Calculated properties

1. In3Sc2YN6 (C2/m): DFT-PBEsol (remark: doubtful: the gap is so narrow that the bands may be inverted) mean electron effective mass 0.08 m_e
2. HfIn4GeSi2O14 (Cm): optB88-vdW mean electron effective mass 0.34 m_e
3. In5P4As (I-4m2): DFT-PBE (remark: doubtful: the gap is so narrow that the bands may be inverted) mean electron effective mass 0.02 m_e
4. ZrHfSr2O6 (I4/m): DFT-PBEsol mean electron effective mass 0.66 m_e
5. MgSiO3 (R32): revPBE+D3 mean electron effective mass 0.37 m_e
6. TiMg2GeO6 (R3): DFT (LDA) mean electron effective mass 1.38 m_e
7. NbTaNa2O6 (R3m): DFT-PBE mean electron effective mass 0.55 m_e
8. skippenite (Bi2Se2Te), nanosheet, 3L: LDA (VWN) mean electron effective mass 0.08 m_e
9. GeSb2Se4 (R3m): rev-vdW-DF2 (remark: doubtful: the gap is so narrow that the bands may be inverted) mean electron effective mass 0.15 m_e
10. BiSb3Se2Te2S2 (Cm): PBE+D3(BJ) (remark: doubtful: the gap is so narrow that the bands may be inverted) mean electron effective mass 0.40 m_e
11. Sn2Ge2SSe3 (Pm): rev-vdW-DF2 mean electron effective mass 0.22 m_e
12. cubic perovskite PbCsCl3: rSCAN mean electron effective mass 0.28 m_e